Computed values

[DFT-PBEsol] LaC3O6H3 in R3m, on the lattice of LuC3O6H3: static dielectric constant ε0 = 8.4
[DFT-PBEsol] Na2PbCdCl6 in R3: static dielectric constant ε0 = 10.3
[DFT-PBEsol] SrInClBr2 in P2_1/m, +1.2% biaxial strain in the (001) plane: static dielectric constant ε0 = 12.2
[r²SCAN+D3(BJ)-ATM] Na2AuCuSe2 in C2/m (remark: doubtful): static dielectric constant ε0 = 18.6
[DFT-PBEsol] CdSc2S4 in P-42m: static dielectric constant ε0 = 9.4
[DFT (r2SCAN)] GaPbIO6 in P312, +1% biaxial strain in the (0001) plane, other dimensions held: static dielectric constant ε0 = 18.6
[DFT-PBEsol] Pb3SnO6 in R-3: static dielectric constant ε0 = 48.0
[DFT-PBEsol] ordered Cs0.5Rb0.5AlS2 in C2: static dielectric constant ε0 = 8.7